DFT-PBE predicts that Co7 Si4 (P-6m2, #187) has a DOS within ~0.4 eV of E_F of 1.026 states/eV per atom, a spin polarisation near the Fermi level of -20.30 % and a highest spin magnetic moment among all atomic sites of 0.874 μB.
DFT (LDA) gives TaVN2 (P3m1) (-3% uniaxial strain along [0001]) a DOS within ~0.4 eV of E_F of 0.554 states/eV per atom.
DFT-r2SCAN gives MgZn2-type ThMn2 (+3% [0001]/[1-100] shear strain) a DOS within ~0.4 eV of E_F of 1.058 states/eV per atom, a spin polarisation near the Fermi level of -33.75 %, a highest spin magnetic moment among all atomic sites of 3.629 μB, a strain energy of 1.954 meV per atom and a shearing stress (τ) of 1.016 GPa.
rev-vdW-DF2 predicts that S6 Ta1 Te2 W3 (P3m1, #156) (uniaxial strain ∥ [1-100]: +1.5%) (remark: doubtful) has a DOS within ~0.4 eV of E_F of 0.247 states/eV per atom.
DFT-PBEsol predicts that Na5LiSe6 (Amm2) has a DOS within ~0.4 eV of E_F of 0.326 states/eV per atom.
DFT-PBEsol gives Ge1 Hf1 Si1 Zr1 (Pm, #6) a DOS within ~0.4 eV of E_F of 0.338 states/eV per atom.
DFT-PBEsol predicts that Hf1 N3 Ti2 (C2/m, #12) (C2/m site ordering) has a DOS within ~0.4 eV of E_F of 0.412 states/eV per atom.
DFT-r2SCAN gives C2 Ge1 Sn3 (P63mc, #186) ((0001)-plane biaxial strain: -2.25%, cell clamped out of plane) a DOS within ~0.4 eV of E_F of 0.191 states/eV per atom, a strain energy of 14.49 meV per atom and a mean in-plane normal stress in the tension-positive convention of -5.334 GPa.
DFT-PBEsol predicts that NbWHf2O8 (Cm) (on the lattice of NbWTi2O8) has a DOS within ~0.4 eV of E_F of 0.181 states/eV per atom.
DFT-r2SCAN gives BiAsSe4 (I41/a) a DOS within ~0.4 eV of E_F of 0.416 states/eV per atom.
DFT (LDA) gives Ge7 Hf3 Si4 (Cm, #8) a DOS within ~0.4 eV of E_F of 0.423 states/eV per atom.
DFT-PBE gives MoTa2VO8 (Cm) a DOS within ~0.4 eV of E_F of 0.300 states/eV per atom, a spin polarisation near the Fermi level of -1.01 % and a highest spin magnetic moment among all atomic sites of 1.524 μB.
DFT-PBE predicts that Ca1 In10 Rh2 Zr1 (Pmmm, #47) (uniaxial strain ∥ [001]: -2.4%) has a DOS within ~0.4 eV of E_F of 0.411 states/eV per atom, a strain energy of 3.762 meV per atom and a σ (uniaxial, tension positive) of -2.170 GPa.
DFT-PBE predicts that Hf3 N6 Nb2 W1 (Cmmm, #65) (at 5 GPa) has a DOS within ~0.4 eV of E_F of 0.421 states/eV per atom.
DFT-PBE predicts that Al4 Ge3 Si1 Y4 (Amm2, #38) ((001)-plane biaxial strain: +1%) has a DOS within ~0.4 eV of E_F of 0.308 states/eV per atom.
DFT-r2SCAN gives Hf3 N6 Nb2 Ti1 (P-3m1, #164) a DOS within ~0.4 eV of E_F of 0.353 states/eV per atom.